First-principles data

compound & functional & remark & log10 of the forward rate coefficient in s⁻¹ at 200 °C & log10 of the forward rate coefficient in s⁻¹ at 300 °C & log10 of the forward rate coefficient in s⁻¹ at 400 °C & 300 °C reverse rate constant per site at unit coverages, log10(k/s⁻¹) \\
\hline
the reaction Mo(NH3)F5* → Mo(NH2)F5* + H* on Mo/N-terminated β-Mo2N(001) & harmonic transition-state theory on RPBE//rev-vdW-DF2 & - & -0.4 & 2.0 & 3.7 & -2.3 \\
dissociation step *CHCHO → *HCO + *CH on the (110) facet of Mo & harmonic transition-state theory on r2SCAN+rVV10//rev-vdW-DF2 & the same calculation in rev-vdW-DF2 missed its lab check on barriers & 6.8 & 7.9 & 8.7 & 0.9 \\
elementary step NHN* + * → NH* + N* on Rh(211) & harmonic transition-state theory on rev-vdW-DF2 & this method missed its lab check on barriers & 8.4 & 9.2 & 9.8 & 0.8 \\
elementary step CH$_{2}$C(CH$_{2}$)O* + * → CH$_{2}$C(CH)O* + H* on Ir(111) & harmonic transition-state theory on rev-vdW-DF2 & this method missed its lab check on barriers & 3.6 & 5.4 & 6.7 & 8.1 \\
side-chain bond scission in cyclo[C(C(CH)(CH$_{3}$))CHCHC(CH$_{2}$)CHCH]* to form cyclo[C(C(C)(CH$_{3}$))CHCHC(CH$_{2}$)CHCH]* and H* on Ru(0001) & harmonic transition-state theory on rev-vdW-DF2 & this method missed its lab check on barriers & 11.0 & 11.3 & 11.6 & 7.8 \\